monoclinic AgSbTe (#12); r2SCAN meta-GGA; cell volume per atom: 29 Å3/atom
Ba4Ca3ScSb4 (I-42m); r2SCAN meta-GGA; cell volume per atom: 36 Å3/atom
trigonal Mg₂Al₂Te₄Se (#164), ε_[11̄00] = +0.5%, uniaxial; HSE06+D3 (remark: doubtful: the cell may not be fully relaxed); cell volume per atom: 28 Å3/atom
trigonal NaLiCdO₂ (#156), (112̄0) plane strained biaxially by -1.5%; DFT (PBEsol); cell volume per atom: 12 Å3/atom